Q: What does optB88-vdW give for Ti5Ta [Cmmm] (remark: doubtful: it includes the strain energy of another functional's geometry)?
A: The formation enthalpy is 0.10 eV/atom.

Task: estimate the r2SCAN meta-GGA result for Ag2PdF3Br [Amm2].
Answer: formation enthalpy -1.03 eV/atom

Q: What does PET-MAD-S 1.6 (machine-learned potential) give for Zn7Al [P-6m2]?
A: The formation enthalpy is 0.02 eV/atom.

Task: estimate the AM05 result for Sc4PdAg3 [P4/mmm] (remark: doubtful: it includes the strain energy of another functional's geometry).
Answer: formation enthalpy -0.44 eV/atom

Task: estimate the HSE06 hybrid DFT result for AgCoPd2As2 [P-4m2] (remark: doubtful).
Answer: formation enthalpy -0.13 eV/atom

Q: What does optB88-vdW give for WSeTe [Pm]?
A: The formation enthalpy is -0.28 eV/atom.

Q: What does DFT (PBEsol) give for Hf3Zn2CdGa6 [C2/m]?
A: The formation enthalpy is -0.38 eV/atom.

Q: What does SCAN+rVV10 give for Ga5AlP4Sb2 [Pmm2]?
A: The formation enthalpy is -0.33 eV/atom.

Q: What does r2SCAN+SOC give for Ga2AlAsBi2 [P3m1] (remark: doubtful: it includes the strain energy of another functional's geometry)?
A: The formation enthalpy is -0.09 eV/atom.

Task: estimate the r2SCAN meta-GGA result for BaPb2SnTe4 [P2/m].
Answer: formation enthalpy -0.81 eV/atom

Task: estimate the DFT (PBEsol) result for half-Heusler TiIrAs [F-43m].
Answer: formation enthalpy -0.82 eV/atom

Q: What does DFT (PBEsol) give for Pt3B2 [R-3c]?
A: The formation enthalpy is -0.24 eV/atom.

Task: estimate the HSE06 hybrid DFT result for Pb4SSeTe2 [R3m].
Answer: formation enthalpy -0.37 eV/atom

Q: What does r2SCAN meta-GGA give for TaGe2 [Fddd]?
A: The formation enthalpy is -0.15 eV/atom.

Task: estimate the DFT (PBEsol) result for Ca2MgAsClI2 [Pm].
Answer: formation enthalpy -1.36 eV/atom

Task: estimate the DFT (PBEsol) result for Zn3InGaSe6 [R3m] (remark: doubtful: the cells may differ in a second way, such as a distortion that only some of them made, so their differences needn't come from the stated change).
Answer: formation enthalpy -0.55 eV/atom

Task: estimate the r2SCAN+D3(BJ) result for Al5N4 [R-3m].
Answer: formation enthalpy -1.23 eV/atom

Q: What does r2SCAN+SOC give for ScPdPtSn [F-43m]?
A: The formation enthalpy is -0.93 eV/atom.

Task: estimate the r2SCAN meta-GGA result for MnPdCuGe2 [I-4m2].
Answer: formation enthalpy -0.04 eV/atom

Q: What does DFT (PBEsol) give for Cd3HgTl4Cl4 [I-42m]?
A: The formation enthalpy is -0.53 eV/atom.

Q: What does HSE06 hybrid DFT give for CdNbPd2 [P4/mmm]?
A: The formation enthalpy is -0.46 eV/atom.

Q: What does HSE06 hybrid DFT give for BeAg2TiSe4 [I-4]?
A: The formation enthalpy is -0.71 eV/atom.

Q: What does r2SCAN meta-GGA give for Mg2BN2I [C2/c]?
A: The formation enthalpy is -1.14 eV/atom.

Task: estimate the AM05 result for Au4Si [Im-3m].
Answer: formation enthalpy 0.12 eV/atom